DFT results

r²SCAN+rVV10 predicts that cesium metatitanate (space group Cmcm, orthorhombic) has a calculated min. direct gap of 3.95 eV. PET-MAD, by classical dynamics predicts that WNa₃O₄I (space group P6₃mc, hexagonal) (element: Na, temperature: 600, vacancies: 2) (remark: an upper limit) has a log₁₀ D*(Na) (value or upper bound, 600 K, 2% Na vacancies, uMLIP MD) of -6.68 cm²/s and a log₁₀ of the MD-simulated 600 K Na ionic conductivity σ (Na vacancy fraction 2%, universal MLIP, may be an upper limit) of -2.01 S/cm. vdW-DF3-opt2 predicts that a (111)-oriented surface of cesium silver bismuth chloride double perovskite (alternative termination) (remark: may be polar) has a surface energy σ of 0.40 J m-2. DFT-PBEsol predicts that ErPbTlO₃ (space group Pnma, orthorhombic) has a mass density of 9.92 g/cc. DFT-HSE06 gives Hf₂InSbO₈ (space group C2/m, monoclinic) a calculated bandgap of 4.19 eV. r²SCAN+rVV10 gives the (001) surface of SrRuP (space group P4/nmm) a work function φ of 3.12 eV. Our DFT code (rVV10) predicts that SiGeO₄ zeolite TON with 3 bridging CH₂ groups has a refractive index of 1.569, a static dielectric constant of 4.34 and a mass density of 2.50 g/cc. DFT-r2SCAN gives RuThGe₂ (space group P2₁/m, monoclinic) an atomic volume of 20.0 Å³ per atom. r²SCAN+rVV10 gives Cd2Nb2O7 (space group Fd-3m) a calculated min. direct gap of 2.98 eV. DFT-HSE06 gives TiZr₂HgS₆ (space group P3̄m1, trigonal) a bandgap calculated with the HSE06 hybrid functional of 0.36 eV. r²SCAN+rVV10 with independent particles and HSE06's gap gives InScF₆ (space group R3̄, rhombohedral) (gap: HSE06, wavelength: 589, thickness: 500) a high-frequency dielectric constant ε∞ in the independent-particle approximation of 2.19. RPBE gives a (111)-oriented surface of IrScSb (space group F4̄3m, cubic) a RPBE ΔE_ads(*H) of -0.74 eV, an E_ads of CH₃ (RPBE) of 0.44 eV and a RPBE adsorption energy of H relative to that of CH₃ of -1.18 eV. DFT-HSE06 predicts that LaLiTe₂ (space group R3̄m, rhombohedral) has a calculated min. direct gap of 2.63 eV. DFT-HSE06 predicts that Ba₄O₃Cl₂ (space group P3̄m1, trigonal) has a calculated min. direct gap of 2.68 eV. DFT-r2SCAN gives barium hydroxybromide (space group Pnma, orthorhombic) a total magnetic moment per atom of 0.00 μB per atom. DFT-r2SCAN gives a (001)-oriented surface of Pd₂BaGe (space group Pmmn, orthorhombic) a work function φ of 1.65 eV. DD-r²SCANH with spin-orbit coupling gives thortveitite-type Ca2As2O7 (space group C2/m) a calculated bandgap of 7.78 eV. As measured, AlN (P63mc) has a formation enthalpy of -76.1 kcal/mol (298 K, dissociation pressure). DFT-r2SCAN predicts that wurtzite aluminum nitride has an enthalpy of formation of -1.63 eV/atom. VASP (PBEsol) predicts that calcium-doped Cu₂O with a dopant concentration of 10^17.7 cm⁻³, grown at 625 °C with anion share 1 and a hydrogen partial pressure of 10^0 bar (remark: hydrogen from H2 or its compound with the anion, whichever gives it the lower chemical potential) has a log10 of the hole concentration in cm⁻³ of 20.31. Our DFT code (PBEsol) gives TiN: the TiN(001) surface with 1 Al and 2 H added, structure 08f86a an energy relative to the starting structure of -7.21 eV. band alignment (HSE06, as a correction to r²SCAN+rVV10) gives a (0001)-oriented surface of BiAg₂NaCl₆ (space group R3̄, rhombohedral) a HSE06 limiting barrier height for carriers from GaAs of -0.04 eV, a ΔEc relative to GaAs (HSE06) of -0.04 eV and a HSE06 valence band offset (hole barrier) from GaAs of 2.92 eV. the study of a defect (r²SCAN+rVV10, against HSE06's band edges, with one trapped carrier's self-interaction removed) predicts that Ga_Sn in SnTlCl₅ (space group C2/m, monoclinic) has a mid-gap defect formation energy in the most favourable chemical-potential limit of 1.22 eV, an energy of the luminescence band maximum of 0.10 eV and a classical capture barrier height in the configuration coordinate diagram of 0.00 eV. DFT-r2SCAN predicts that Ru: the Ru(0001) surface with 1 F and 2 Ru added, structure 92f9d5 has an energy relative to the starting structure of -0.78 eV. DFT-r2SCAN gives Ga₂Ir₆B (space group Fm3̄m, cubic) an atomic volume of 13.7 Å³ per atom. VASP (PBE) gives Ag on Pd(100), at 210 K and 0.001 ML/s a terrace diffusion barrier of 0.474 eV, an activation energy for step descent of 0.469 eV, a common logarithm of the number of islands per square centimeter of 12.92, an uncovered fraction of the seed surface after depositing 1 ML of 23.2 % and an atoms embedded in the seed layer by exchange of 0.0 %. DFT-r2SCAN predicts that RhSbP (space group P2₁/c, monoclinic) has a total magnetic moment per atom of 0.00 μB per atom. DFT-r2SCAN predicts that TbAl2 (space group Fd-3m) has an enthalpy of formation of -0.59 eV/atom. DFT-r2SCAN gives LaCo2As2 (space group I4/mmm) (no spin) a mass density of 7.74 g/cc, an atomisation energy per atom of 4.53 eV/atom and a total DOS at the Fermi energy of 0.926 per eV per atom. DFT-r2SCAN predicts that LiYF4 (space group I41/a) has a total magnetic moment per atom of 0.00 μB per atom. r²SCAN+rVV10 gives GaIrBa (space group P4/nmm, tetragonal) a total magnetic moment per atom of 0.00 μB per atom. r²SCAN+U ΔSCF, scaled to measurement gives Ba₂CsBr₅ (space group P2₁/c, monoclinic) an estimated lowest Eu²⁺ 4f→5d absorption energy of 3.08 eV. r²SCAN+rVV10 predicts that Ga₂SbP (space group I4̄2d, tetragonal) has a mass density of 5.09 g/cc, an E_compound − E_competing phases of 34 meV per atom and an atomisation energy per atom of 3.43 eV/atom.